Calculated properties

A neutral H interstitial in In3Ga3AlSb7 [Cm] (42-atom cell) was studied in HSE06 hybrid DFT, where its computed HOMO-LUMO energy gap ΔE_HL equals 0.000 eV.